Within BEEF-vdW, on RPBE's structures, the (010) surface of Ti₃CO₂ (Fddd) is found to have an adsorption energy of H by BEEF-vdW of -0.19 eV, an adsorption energy of N by BEEF-vdW of -0.34 eV and an adsorption energy of H less that of N by BEEF-vdW of 0.14 eV.
The (001) surface of Ti₅C₄O₂ (C2/m) was studied in BEEF-vdW, on RPBE's structures, where its adsorption energy of H by BEEF-vdW equals -0.33 eV.
Within BEEF-vdW, on RPBE's structures, the (101) surface of Ti₃S₄ (C2/m) (slab: large) is found to have an adsorption energy of H by BEEF-vdW of 0.64 eV.
The (103) surface of Rh₅IrAs₃ (I4̄m2) (slab: large) was studied in BEEF-vdW, on RPBE's structures, where its adsorption energy of H by BEEF-vdW equals -0.33 eV, its adsorption energy of S by BEEF-vdW equals -1.02 eV and its adsorption energy of H less that of S by BEEF-vdW equals 0.69 eV.
The (001) surface of Hf₂S₃ (Fddd) (slab: large) was studied in BEEF-vdW, on RPBE's structures, where its adsorption energy of H by BEEF-vdW equals -0.09 eV.
The (112) surface of Mn₂FeAl (Imm2) (slab: large) was studied in BEEF-vdW, on RPBE's structures, where its adsorption energy of H by BEEF-vdW equals -0.79 eV, its adsorption energy of N by BEEF-vdW equals -0.96 eV and its adsorption energy of H less that of N by BEEF-vdW equals 0.17 eV.
The (120) surface of Ta2FeNiGe2 (Pmn21) (slab: large) was studied in BEEF-vdW, on RPBE's structures, where its adsorption energy of H by BEEF-vdW equals -0.72 eV.
Within BEEF-vdW, on RPBE's structures, the (011̄2) surface of Hf₅S₈ (R3̄m) (slab: large) is found to have an adsorption energy of H by BEEF-vdW of 0.07 eV.